With vdW-DF2, we obtain for ordered In0.5Ga0.5Sb (P3m1) (remark: without LO-TO splitting) a highest Γ-point phonon frequency of 173 cm⁻¹.
Calculations on HgNiC6N6 (Fm-3m) with PBEsol (remark: without LO-TO splitting) yield a highest Γ-point phonon frequency of 2276 cm⁻¹.
Calculations on AuSrSe2 (C2/m) with MACE-MPA-0 (machine-learned potential) (remark: without LO-TO splitting) yield a highest Γ-point phonon frequency of 208 cm⁻¹.
Calculations on YLaNa2S4 (I-4m2) with PBEsol (remark: without LO-TO splitting) yield a highest Γ-point phonon frequency of 258 cm⁻¹.
With PET-OMat-S (machine-learned potential), we obtain for Sc3Y3B2N8 (R3m) (remark: without LO-TO splitting) a highest Γ-point phonon frequency of 661 cm⁻¹.
Calculations on Mo2NbZrSi2 (Pmn21) with PET-MAD-S 1.6 (machine-learned potential) (remark: without LO-TO splitting) yield a highest Γ-point phonon frequency of 391 cm⁻¹.
With PBEsol, we obtain for Na2CsP (Pmmn) (remark: without LO-TO splitting) a highest Γ-point phonon frequency of 227 cm⁻¹.
With PET-OMat-S (machine-learned potential), we obtain for Fe3Ni4Co (Cmm2) (remark: without LO-TO splitting) a highest Γ-point phonon frequency of 293 cm⁻¹.
With PET-OMat-S (machine-learned potential), we obtain for Ga3InNAs3 (P3m1) (remark: without LO-TO splitting) a highest Γ-point phonon frequency of 490 cm⁻¹.
Calculations on an atomically thin sheet of TiSSe (+4% in-plane uniaxial strain perpendicular to the shortest lattice vector, other dimensions fixed) with SevenNet-l3i5 (machine-learned potential) (remark: without LO-TO splitting) yield a highest Γ-point phonon frequency of 338 cm⁻¹.
Calculations on CsCl-type RuHf (under uniaxial strain of +1.5% in the [111] direction) with PET-MAD-S 1.6 (machine-learned potential) (remark: without LO-TO splitting) yield a highest Γ-point phonon frequency of 157 cm⁻¹.
Calculations on SnGe4Pb (P3m1) with PET-OMAD-S (machine-learned potential) (remark: without LO-TO splitting) yield a highest Γ-point phonon frequency of 248 cm⁻¹.